Calculated properties

Formula	Theory	q_Hirshfeld(Ir) in the first reactant [e]	Si–H bond length (reacting bond, second reactant) [Å]	Mayer's bond order for the reacting silicon-hydrogen bond in the second-listed reactant	q_Hirshfeld(Si) in reactant 2 [e]
gas-phase oxidative addition Ir(EtCp) + SiH2Cl2 → IrH(SiHCl2)(EtCp)	ωB97X-D3(BJ)	0.04	1.47	0.94	0.35